First-principles data

DFT-PBE run on BaCaZr2O6 in P4/mmm finished: lattice parameter a = 4.187 Å, c = 8.370 Å, calculated density = 5.159 g/cc, nearest-neighbor distance averaged over all atoms = 2.250 Å, minimum first-shell distance around O = 2.044 Å, longest center-to-vertex distance in the O coordination polyhedron = 2.141 Å
DFT-PBE run on Pd4GeSi3 in Pm finished: electronic DOS in a window of about ±0.2 eV centered on the Fermi energy = 0.256 states/eV per atom
SevenNet-l3i5 (machine-learned potential) run on YSc2In2N5 in Imm2 finished: lowest optical phonon frequency at Γ (imaginary shown as negative) = 98.71 cm-1
DFT-PBEsol run on Cs3BrI2 in C2/m, +3% biaxial strain in the (010) plane finished: lattice parameter a = 19.36 Å, lattice parameter b = 6.125 Å, c = 11.18 Å, calculated density = 4.492 g/cc, nearest-neighbor distance averaged over all atoms = 3.794 Å, minimum first-shell distance around Br = 3.749 Å